Within MACE-MPA-0 (machine-learned potential), Ti3Ni5Al4 (space group Pmm2) (remark: doubtful: it relaxed to a cell whose proportions differ from the given one's by over 8%) is found to have a lowest optical phonon frequency at Γ (imaginary shown as negative) of 49.18 cm^-1.

In4NPBi2 (space group P3m1) (at 8 GPa) was studied in HSE06 hybrid DFT (remark: doubtful), where its density of states within about 0.2 eV of the Fermi energy equals 0.318 states/eV per atom.